Calculations on carbon at an interstitial site in Al7 B1 N8 in Cm (atomically ordered alloy) with r²SCAN (remark: the spin is unsure; a lower state may be missing) yield a unpaired electrons (charge +1) of 1.
Calculations on a bismuth atom occupying a lead lattice site in lead(II) zirconate in Pbam (4h Wyckoff site, 8 O neighbours, mean distance 2.73 Å) with r²SCAN (remark: a lower state may be missing) yield a unpaired electrons (charge -4) of 1.
Calculations on cobalt at an interstitial site in rutile germanium(IV) oxide with r²SCAN (remark: a lower state may be missing) yield a unpaired electrons (charge +3) of 0.0, a unpaired electrons (charge +2) of 1, a unpaired electrons (charge +1) of 2, a local moment on the Co atom (charge +2, in its PAW sphere) of 0.93 μB and a local moment on the Co atom (charge +1, in its PAW sphere) of 1.89 μB.
Calculations on In on Zn's site in zinc-blende ZnS in F-43m with r²SCAN yield a unpaired electrons (charge +1) of 0.0 and a unpaired electrons (charge 0) of 1.
Calculations on an antimony atom occupying a gallium lattice site in ordered Ga0.875Al0.125As in F-43m (ordered compound, not a random alloy, Wyckoff site 4a, 4 × As at d_avg = 2.46 Å) with r²SCAN yield a unpaired electrons (charge +2) of 0.0, a unpaired electrons (charge +1) of 1, a unpaired electrons (charge 0) of 0.0 and a local moment on the Sb atom (charge +1, in its PAW sphere) of 0.09 μB.